DFT results

Q: What does PBEsol (partly with r2SCAN force constants) + T-matrix and Boltzmann transport give for the Pd$_{Ga}$ defect in beta-Ga$_2$O$_3$ (octahedral Ga site, +1 charge state, free-carrier scattering neglected, defect concentration 1×10²⁰ cm⁻³, directionally averaged) (remark: the same calculation in r2SCAN missed its lab check on dopants that give free carriers; the defect's scattering is probably a little low; probably a little high, from the phonon mesh)?
A: The phonon thermal conductivity degradation (T = 300 K) is 5.6 % and the thermal resistivity increment ΔW (300 K) is 3.5 m K/kW.

Task: estimate the r2SCAN + T-matrix and Boltzmann transport result for Pd on Zn's site in wurtzite ZnO (P63mc) (charge +1, 3 unpaired electrons, no free-carrier scattering, 1e20 defects/cm³, averaged over directions) (remark: this method missed its lab check on dopants that give free carriers; the defect's scattering is probably a little low; leaves out scattering by the defect's spin or reorientation).
Answer: phonon thermal conductivity degradation (T = 300 K) 33 % and thermal resistivity increment ΔW (300 K) 10 m K/kW

Q: What does r2SCAN + T-matrix and Boltzmann transport give for Se on C's site in C (Fd-3m) (charge +1, 1 unpaired electron, no free-carrier scattering, 1e20 defects/cm³) (remark: this method missed its lab check on dopants that give free carriers; leaves out scattering by the defect's spin or reorientation)?
A: The phonon thermal conductivity degradation (T = 300 K) is 84 % and the thermal resistivity increment ΔW (300 K) is 2.2 m K/kW.

Q: What does HSE06 (partly with r2SCAN force constants) + T-matrix and Boltzmann transport give for the Ta$_{i}$ defect in diamond cubic Si (1 × 10^20 defects per cm^3, each with charge +2 and 3 unpaired electrons, no phonon scattering by free carriers) (remark: the same calculation in r2SCAN missed its lab check on dopants that give free carriers; leaves out scattering by the defect's spin or reorientation)?
A: The phonon thermal conductivity degradation (T = 300 K) is 71 % and the thermal resistivity increment ΔW (300 K) is 14 m K/kW.